Within r²SCAN, the Mössbauer hyperfine parameters of 121Sb in trigonal GaBa3Sb2O9 (P-3m1) is found to have an isomer shift against InSb (Sb) of 2.52 mm/s, a quadrupole coupling (Sb) of 0.11 mm/s, a field gradient Vzz (Sb) of -0.25 ×10²¹ V/m² and a field gradient's asymmetry (Sb) of 0.00.
monoclinic Pa8CrS17 (C2/m) was studied in r²SCAN, where its states at the Fermi level equals 0.47 per eV per atom.
MgCu8 (I4/mmm) was studied in r²SCAN, where its states at the Fermi level equals 0.28 per eV per atom.
V2FePt (P4/mmm) was studied in r²SCAN, where its states at the Fermi level equals 0.70 per eV per atom.
YbAgMo2O8 (I-4) was studied in HSE06, where its theoretical least direct gap equals 3.00 eV.
Within r2SCAN+rVV10 shifted to the HSE06 gap, RbSc5Se8 (C2/m) is found to have a refractive index at long wavelengths of 2.65, an electronic permittivity of 7.04, a refractive index at 589 nm of 3.01, a birefringence at long wavelengths of 0.125, a birefringence at 589 nm of 0.219 and an onset of direct absorption at 1 per μm of 2.31 eV.
monoclinic YRb3As2S8 (P21) was studied in r2SCAN+rVV10, where its volume equals 27.4 Å³/atom.
monoclinic NpSc2Rb3Te6 (C2/m) was studied in r2SCAN+rVV10, where its electron mass (along b) equals 0.60 m_e, its electron mass (at 3° from a) equals 0.63 m_e and its electron mass (at 3° from the normal to the ab plane) equals 1.1 m_e.